First-principles data

r2SCAN+rVV10 predicts that wurtzite Al0.75Sc0.25N with Hf on 2.08% of the cation sites and C on 2.08% of the anion sites (stress-free, one quasi-random Al35Sc12HfCN47 cell, single domain) (remark: this method missed its lab check) has a piezoelectric constant d33 of 17.2 pm/V, a piezoelectric constant d31 of -6.2 pm/V, a piezoelectric constant d15 of -2.4 pm/V and a piezoelectric constant d33,f of a clamped film (along c) of 10.31 pm/V. B2GP-PLYP-D3(BJ)//ωB97X-D3(BJ) gives the gas-phase dissociative electron attachment e⁻ + TaMeCl2 → TaMeCl⁻ + Cl (remark: not checked against measurements; a ground state's spin is unsure) a thermochemical threshold energy at 0 K of 3.94 eV. r2SCAN on HSE06 geometries predicts that Y$_{Si}$ in β-Si$_3$N$_4$ (P6$_3$/m) (charge +1, spin 1, about Cs symmetry, nucleus: Si with 4 N at 1.69 to 1.78 Å, 1.78 Å from the atom with the most spin) (remark: the isotropic part lacks core polarization) has an isotropic ²⁹Si hyperfine coupling a of 19.0 MHz and an axial ²⁹Si hyperfine coupling b (A∥ = a + 2b) of -0.84 MHz. DD-RSH-CAM predicts that W$_{i}$ in t-Te (remark: a lower state may be missing; a further charge may be stable; this method missed its lab check) has a lowest stable charge of 0.00 e. r²SCAN gives Ru$_{Si}$ in cubic CoSi (P2$_1$3) (remark: it's magnetic in only some functionals) a relaxation volume (216-site supercell) of 6.8 Å³, a distance from the defect atom to the nearest Co atom of 2.45 Å, a displacement of the Ru defect atom from the center of its site of 0.06 Å, a Bader charge of the Ru defect atom of -0.22 e and a local magnetic moment of the Ru defect atom along the cell's of 1.03 μB. ωB97M-V//r2SCAN+rVV10 gives the reaction OH* + CF3COOH → O2CCF3* + H2O on non-crystalline HfO$_2$ with 6.7 surface OH groups per square nanometer (1.19 nm² of surface per supercell) (remark: not checked against measurements; one patch of a glass that a learned potential made) a reaction energy (from the separated reactants to the adsorbed products) of -1.62 eV, a reaction energy (from the separated reactants to the separated products) of -0.93 eV and a desorption energy of the gaseous product of 0.70 eV. HSE06 ΔSCF on r2SCAN geometries predicts that an O atom (neighbours In at 2.07 Å (which has 4 O), In at 2.11 Å (5 O), In at 2.17 Å (6 O); 2.59 Å from the defect) at an O vacancy holding one H (charge +1; as H on metal; the missing O was bonded to 3 In; nearest metals In at 1.9 Å, In at 2.3 Å, In at 2.4 Å, In at 3.4 Å and In at 4.0 Å) in amorphous In$_2$O$_3$ (a-In$_2$O$_3$) (remark: not checked against measurements; a learned potential made the glass; without the cell's charged background, about 0.2 eV higher per unit of positive charge) has a core-level O 1s binding-energy shift (relative to its element's mean in the defect-free film) of -0.05 eV. ωB97M-V/SMD//B3LYP-D4 predicts that the Si–O bond-breaking step in the wet etching of SiO$_2$ (modeled by the Si(OSiH$_3$)F$_2$-OSiH$_3$ cluster) by aqueous HO$_2$⁻ with retention of the etchant's O–O bond (microsolvated by 3 extra waters, 1 mol/L etchant, associative route) (remark: this method missed its lab check; no saddle was found, so a constrained structure stands in for it) has an electronic energy of the first transition state relative to the separated reactants (Si-O forms) of -28.5 kJ/mol. r2SCAN on HSE06 geometries gives Si$_{i}$ in alpha-quartz SiO$_2$ (P3$_2$21) (charge +1, spin 1/2, about C1 symmetry, nucleus: O with 2 Si at 1.60 to 1.64 Å, 2.78 Å from the atom with the most spin) (remark: the state is in doubt; in a test radical the isotropic part was over 25% off the all-electron value) an isotropic ¹⁷O hyperfine coupling a of -38.8 MHz and an axial ¹⁷O hyperfine coupling b (A∥ = a + 2b) of -7.84 MHz. HSE predicts that In$_{B}$ in monoclinic Al$_7$BN$_8$ (Cm) (chemically ordered alloy, elemental reservoirs (Δμ$_i$ = 0 for all species)) (remark: not checked against measurements) has a formation energy with Fermi level in mid gap of 0.55 eV, a most stable charge with Fermi level in mid gap of 0.00 e, a formation energy with Fermi level at valence band top (charge 0) of 0.55 eV and a formation energy with Fermi level at valence band top (charge -2) of 9.95 eV. scalar-relativistic CCSD(T) predicts that an isolated pair of neutral K and Fe atoms (lowest electronic state found, relative to the separate atoms) (remark: not checked against measurements) has an interaction energy (1.8 Å apart) of 3.052 eV, an interaction energy (2 Å apart) of 1.543 eV, an interaction energy (2.2 Å apart) of 0.731 eV and an interaction energy (2.4 Å apart) of 0.257 eV. r2SCAN+rVV10 predicts that Mo(CO)6 on hydroxylated bixbyite Y2O3(111) with 3.1 bridging OH per nm² (associative (non-dissociative) adsorption at 0.52 nm⁻²) (remark: a bond of the surface opens) has a net Bader charge on the adsorbate of -0.43 e and a vacuum level shift on adsorption of 0.96 eV. CCSD(T)//ωB97X-D3(BJ) gives dissociative electron attachment to gas-phase CH$_2$FCF$_3$ forming CH$_2$F⁻ and CF$_3$ (parent molecule: 1,1,1,2-tetrafluoroethane) (remark: not checked against measurements) a thermochemical threshold energy at 0 K of 3.99 eV. rev-vdW-DF2 gives the band of the C-C stretch of CH bonded to two C and Ru (mixed with the bend of CH bonded to two C and Ru; the 4th highest in wavenumber of 4 such; one mode per cell) at the reacting site after the step aniline → NHPh* + H* (aniline dissociates at a bond to H) on clean Ru(0001) (computational cell 1.0 nm² in area) (remark: not checked against measurements; the product may have lower forms) an infrared intensity (per cell, field normal to the surface) of 1.1 km/mol. B3LYP-D4/C-PCM predicts that the second transition state in the aqueous cleavage of the Zr-O bond of Zr(OH)2F-OZr(OH)3 (a cluster model of ZrO2) by HF (3 further explicit waters, etchant at 1 mol/L, a path on which the metal first binds the new group; at this point: Zr-O breaks) has a Zr-O distance (bond to the leaving group) of 3.067 Å and a magnitude of the imaginary frequency of 37 cm-1. scalar-relativistic ωB97M-V gives an isolated pair of neutral Ni and Se atoms (lowest electronic state found, head-on collision, by centre-of-mass energy) (remark: not checked against measurements) a distance of closest approach (at 1 eV) of 1.636 Å, a distance of closest approach (at 3 eV) of 1.566 Å, a distance of closest approach (at 10 eV) of 1.421 Å, a distance of closest approach (at 30 eV) of 1.231 Å, a distance of closest approach (at 100 eV) of 0.995 Å and a distance of closest approach (at 300 eV) of 0.790 Å. r²SCAN gives the 13 O atoms (those within 4 Å of the defect) at interstitial H (charge -1; as H on metal; nearest metals Zn at 1.7 Å, In at 1.9 Å, Zn at 2.6 Å, Ga at 2.8 Å and Ga at 3.0 Å) in amorphous InGaZnO$_4$ quenched at 270 K/ps (remark: not checked against measurements; a learned potential made the glass; usually not the lowest form at this charge; without the cell's charged background, about 0.2 eV higher per unit of positive charge) a mean initial-state O 1s binding-energy shift (relative to the same atoms without the defect) of -0.23 eV. TASK on r2SCAN+rVV10 geometries gives the Al(111)/w-Al$_{0.67}$Sc$_{0.33}$N(0001)/Al(111) capacitor in short circuit (8 cation planes thick, ordered alloy with zigzag chains of the rarer cation, fcc Al strained to fit the film, abrupt single-domain model, with 1/3 H added for each outermost cation at its top interface, at the bottom electrode) (remark: the same calculation in r2SCAN+rVV10 missed its lab check; an electrode reconstructed; includes any change in the interface's bonding) a change in the electron barrier on polarization switching (pointing away from the electrode minus toward it) of -0.40 eV. DFT-LDA gives Hf$_{0.5}$Zr$_{0.5}$O$_2$:Te (Pca2₁, Te on 3.12% of cation sites) (zero stress, one Zr$_{16}$Hf$_{15}$TeO$_{64}$ special quasirandom structure (SQS)) (remark: not checked against measurements) a calculated band gap (counting any defect levels) of 3.24 eV. r2SCAN+rVV10 predicts that the reaction Si-O + HCl → Si-Cl + H-O of one molecule with one Si-O bond in non-crystalline Si$_2$N$_2$O (for the bond with the lowest-lying transition state identified) (remark: barely checked against measurements; a learned potential made the glass; probably about 0.2 eV too low, to judge by coupled cluster on molecules; the molecule may have easier ways to react; the attacked bond doesn't fully break) has an activation barrier (from the molecule's lowest state beside the bond) of 0.39 eV. harmonic transition-state theory on rev-vdW-DF2 gives the elementary step CH$_3$C* → CH$_3$* + C* on NiAl(110) with mixed Al/Ni termination (remark: this method missed its lab check on barriers) a log10 of the forward rate constant in s⁻¹ (200 °C) of -1.8, a log10 of the forward rate constant in s⁻¹ (300 °C) of 0.8, a log10 of the forward rate constant in s⁻¹ (400 °C) of 2.7 and a log10 of the backward rate constant in s⁻¹ (300 °C, per site at unit coverages) of 6.8. ωB97M-V/SMD//B3LYP-D4 with 12 explicit outer waters predicts that C$_9$H$_6$NO⁻(aq) (singlet; ligand, in any protonation state: 8-hydroxyquinolinate) has a mean total intrinsic atomic orbital charge on the outer waters of -0.39 e. B3LYP-D4/C-PCM predicts that the first transition state in the aqueous cleavage of the Ta-O bond of TaO(OH)2-OTaO(OH)2 (a cluster model of Ta2O5) by HF2⁻ with NH4⁺ (3 further explicit waters, etchant at 1 mol/L, its parts already together, a path on which the metal first binds the new group; at this point: Ta-F forms) has a Ta-O distance (bond to the leaving group) of 1.914 Å, a magnitude of the imaginary frequency of 59 cm-1, a Ta-F distance (forming bond) of 2.959 Å and an angle between the forming bond and the bond to the leaving group of 77 degrees. GGA-PBEsol gives the bcc Mo Σ7(321)[$\bar{1}$11] symmetric tilt GB with S solute (with 1.08 solute atoms per square nanometre) (remark: the same calculation in r2SCAN missed its lab check) a segregation energy from its most stable site in bulk Mo (negative if bound) (most stable site) of -2.17 eV. HSE predicts that Ga-site Bi in free-standing GaSe single layer (remark: a charge is only barely stable; such values missed their lab check) has a transition level above valence band (+2/+1) of 0.05 eV, a transition level below conduction band (+2/+1) of 2.80 eV and a transition level relative to the vacuum level (+2/+1) of -6.26 eV. optB86b-vdW gives a bilayer of α-In2Se3-type Ga2Se3 (fourfold side up) on α-In2Se3-type Ga2Se3 (fourfold side down) sliding from AbBcA BaCcB to AbBcA CbAaC stacking (stacking listed bottom to top, anions in uppercase) (remark: not checked against measurements; sensitive to the choice of valence shells; a change to the β form may be easier than sliding) a sliding barrier of 18.26 meV per unit cell and a sliding barrier per area of 1.460 meV/Å². B2GP-PLYP-D3(BJ)//ωB97X-D3(BJ) gives the gas-phase DEA reaction SbI$_2$ + e⁻ → SbI⁻ + I (remark: not checked against measurements) a thermochemical threshold energy at 0 K of 0.46 eV. r2SCAN+rVV10 gives Be-substituted polar orthorhombic Hf$_{0.5}$Zr$_{0.5}$O$_2$ with Be on 3.12% of cation sites and 1.56% of the O sites vacant to compensate it ((111) film, 0% biaxial strain, one Zr$_{16}$Hf$_{15}$BeO$_{63}$ SQS) (remark: not checked against measurements) a mean static permittivity (at fixed strain) of 22.6, a static permittivity normal to the film (at fixed strain) of 23.1, a mean optical permittivity of 4.81, a static permittivity along the long axis a (at fixed strain) of 19.5, a static permittivity along b (at fixed strain) of 24.3 and a static permittivity along the polar axis c (at fixed strain) of 24.1. GGA-PBEsol predicts that the band of the Si-H stretch of SiH bonded to Ge and two Si (one mode per cell) at the reacting site before the step Cl* + H* → HCl(g) (at two bonded surface atoms (Ge-Cl and Ge-H)) on Si(110) covered with hydrogen except at the reacting site (computational cell 1.3 nm² in area) has a mean length of the stretching bonds of 1.506 Å. r²SCAN gives Fd-3m Ge_(1−x)As_x with x = 0.463% (2.0×10²⁰ substitutional As atoms per cm³) (periodic charge-neutral doping, pristine r2SCAN lattice constants, SOC not included, using the L-valley conduction band edge) (remark: not checked against measurements) a dopant scattering potential for electrons (rms matrix element times cell volume, between states 1.11 Å⁻¹ apart and 0.03 eV from the band edge) of 100 eV Å³. r2SCAN-D4//ωB97X-D3(BJ) gives the gas-phase dissociative electron attachment e⁻ + C2F3 → CF2⁻ + CF (parent molecule: trifluorovinyl radical) (remark: not checked against measurements) a thermochemical threshold energy at 0 K of 2.74 eV. PBE0-D3(BJ) gives the gas-phase reaction SiH3(NHiPr) → SiH2 + iPrNH2 (remark: not checked against measurements; the saddle lies below the separated products) an activation enthalpy at 298 K (one step) of 270.6 kJ/mol and an activation entropy at 298 K and 1 bar (one step) of -6 J/(mol K).